- Ca10Sb4O3 (I4/mmm): r2SCAN meta-GGA CIELAB lightness 52, color coordinate a* -3, CIELAB b* (+ yellow, − blue) -15, chroma (C*_ab) 15
- Au8Si (I4/mmm): r2SCAN meta-GGA CIELAB lightness 84, color coordinate a* 6, CIELAB b* (+ yellow, − blue) 13, chroma (C*_ab) 14
- Ti2VB4 (Immm): r2SCAN meta-GGA CIELAB lightness 76, color coordinate a* 1, CIELAB b* (+ yellow, − blue) 5, chroma (C*_ab) 5
- Ca2Rh5InGe2 (P4/mbm): r2SCAN meta-GGA CIELAB lightness 78, color coordinate a* 0.00, CIELAB b* (+ yellow, − blue) 9, chroma (C*_ab) 9
- CaYCo4P4 (P4/mmm): r2SCAN meta-GGA CIELAB lightness 73, color coordinate a* 0.00, CIELAB b* (+ yellow, − blue) 5, chroma (C*_ab) 5
- LaZr2Pt2 (I4/mmm): r2SCAN meta-GGA CIELAB lightness 79, color coordinate a* -3, CIELAB b* (+ yellow, − blue) 9, chroma (C*_ab) 10
- Ca3Cd2Tl (Cmmm): r2SCAN meta-GGA CIELAB lightness 80, color coordinate a* 3, CIELAB b* (+ yellow, − blue) -1, chroma (C*_ab) 3
- Zr2TiNbO (P4/mmm): r2SCAN meta-GGA CIELAB lightness 81, color coordinate a* -2, CIELAB b* (+ yellow, − blue) 6, chroma (C*_ab) 6